Simulation summary

Task: estimate the hybrid DFT (HSE06) result for a neutral Sr monovacancy (site 1 of 2) in Sr<sub>2</sub>TlInI<sub>6</sub> (space group R3, rhombohedral) (30-site supercell).
Answer: mean outward shift of the defect site's first shell of neighbours 0.232 Å and largest shift of a host atom 0.860 Å

Q: What does DFT (r2SCAN) give for a neutral Ir-on-Y antisite in Y<sub>2</sub>Ir<sub>3</sub>Zn (space group R-3m, rhombohedral) (24-site supercell)?
A: The mean outward shift of the defect site's first shell of neighbours is -0.060 Å and the largest shift of a host atom is 0.352 Å.

Task: estimate the DFT (r2SCAN) result for a neutral Pt-on-Sn antisite in ScRuPtSn (space group I-4m2, tetragonal) (32-site supercell).
Answer: mean outward shift of the defect site's first shell of neighbours -0.041 Å and largest shift of a host atom 0.169 Å

Q: What does r²SCAN+rVV10 give for a neutral Re-on-Se antisite (site 4 of 4) in Nb<sub>2</sub>WReSe<sub>8</sub> (space group Pmm2, orthorhombic) (24-site supercell)?
A: The mean outward shift of the defect site's first shell of neighbours is -0.082 Å and the largest shift of a host atom is 0.119 Å.

Task: estimate the DFT (r2SCAN) result for a neutral Sc monovacancy (8-fold site) in Sc<sub>4</sub>IrCu<sub>2</sub>Zn (space group R-3m, rhombohedral) (32-site supercell).
Answer: mean outward shift of the defect site's first shell of neighbours -0.086 Å and largest shift of a host atom 0.320 Å

Task: estimate the DFT (r2SCAN) result for a neutral N vacancy (site 2 of 4) in Zr8CN7 (space group P4/mmm) (32-atom cell).
Answer: mean outward shift of the defect site's first shell of neighbours 0.045 Å and largest shift of a host atom 0.068 Å

Q: What does DFT-PBEsol give for a neutral La monovacancy (site 1 of 4) in La<sub>9</sub>ScSn<sub>2</sub> (space group P4/mmm, tetragonal) (24-site supercell)?
A: The mean outward shift of the defect site's first shell of neighbours is -0.074 Å and the largest shift of a host atom is 0.620 Å.

Q: What does DFT (r2SCAN) give for a neutral O monovacancy (site 7 of 9) in TiNbO<sub>4</sub> (space group Cm, monoclinic) (36-site supercell)?
A: The mean outward shift of the defect site's first shell of neighbours is 0.082 Å and the largest shift of a host atom is 0.245 Å.